Sn-site Bi (Bi_Sn) (site 1 of 3) in Ba2CuZn3Sn4 [C222] (1 in 12) was studied in HSE12s, where its density of states within about 0.4 eV of the Fermi energy equals 0.285 states/eV per atom.
A neutral Au vacancy (V_Au) in GdAuCu4 [F-43m] (24-atom cell, from the pure elements) was studied in r2SCAN meta-GGA (remark: doubtful: it includes the strain energy of another functional's geometry), where its defect formation enthalpy ΔHf equals 2.13 eV.
A (0001)-oriented film of ordered GaP0.5As0.5 (about 13 Å thick, with In for the outermost Ga) was studied in WC, where its density of states within about 0.2 eV of the Fermi energy equals 0.710 states/eV per atom.
A neutral In vacancy (V_In) (site 2 of 2) in Ti12PtIn3 [P4/mmm] (32-atom cell) was studied in r2SCAN+rVV10, where its density of states within about 0.4 eV of the Fermi energy equals 1.367 states/eV per atom.